r2SCAN+rVV10 gives orthorhombic ScSbTe3 (Pnma) a net magnetic moment of 0.00 μB per atom.

r2SCANh predicts that tetragonal NaBeAsO4 (I-4) has a net magnetic moment of 0.00 μB per atom.

DFT-r2SCAN predicts that Sr2GaTaO6 (I4/m) has a net magnetic moment of 0.00 μB per atom.

DFT-r2SCAN predicts that tetragonal LaCu2Sn2 (P4/nmm) has a net magnetic moment of 0.00 μB per atom.